Simulation summary

- cubic CsSrCl3: r2SCAN+rVV10 theoretical band gap 5.71 eV
- tetragonal Ti2Ge in I4/mcm, double counting: fixed, bands: r2scan, kelvin: 600: r2SCAN+DMFT at 600 K with a fixed double counting, paramagnetic paramagnet's gap by DMFT 0.0 eV, mass enhancement by DMFT 1.17, electronic heat capacity coefficient γ by DMFT, per formula unit 3.6 mJ/(mol K²), paramagnet's largest lasting local moment along one axis by DMFT 0.06 μB, largest instantaneous local moment along one axis by DMFT 1.61 μB
- hexagonal Mg2Ni, (11-22)-oriented surface, nonmagnetic calculation: r²SCAN work function 3.84 eV
- cubic ordered Ba0.5Sr0.5O in Fd-3m: r²SCAN density 5.51 g/cm³, energy above competing phases 29 meV/atom
- orthorhombic PtCrO4 in Cmmm: HSE06 theoretical least direct gap 0.76 eV, density 8.62 g/cm³, energy above competing phases 33 meV/atom
- tetragonal K2HgGeSe4 in I-42m: HSE06 theoretical least direct gap 2.51 eV, theoretical band gap with spin-orbit coupling 2.31 eV
- orthorhombic HfCoGe in Pnma: r²SCAN volume 15.1 Å³/atom
- hexagonal SrPd4Si in P6/mmm: r²SCAN shear modulus 43 GPa, Young's modulus 115 GPa
- WC-type CrC in P-6m2: the RPA on formation and cohesion (on r2SCAN's orbitals) formation energy by the RPA -0.03 eV per atom, cohesive energy by the RPA 5.39 eV per atom
- CaIrO3-type Al2O3 in Cmcm: derived from AFQMC on cohesion (with the RPA's size correction) correlation contribution to the cohesive energy 1.96 eV per atom
- LaRhPt3B in P6/mmm: r²SCAN (remark: the magnetic order is undecided) largest atomic moment 0.15 μB, magnetisation 0.02 T, size of the spin polarisation at Fermi level 27 %, lead of parallel spins over the best other order 1 meV per magnetic atom
- tetragonal ZnBeSe2 in I-42d: the RPA on formation and cohesion (on r2SCAN's orbitals) formation energy by the RPA -0.97 eV per atom, cohesive energy by the RPA 3.23 eV per atom